graphite(0001) surface, one impact of a neutral 5 eV Ar atom, incident at 45° from the normal, on a line that passes 1.42 Å from C at the top and 0.43 Å from C at the top, slab at 0 K by r2SCAN molecular dynamics (remark: not checked against measurements; the total energy wasn't well conserved; one trajectory, not a mean) → kinetic energy of the reflected argon atom 2.69 eV, reflected Ar energy as a percentage of its incident energy 53.8 %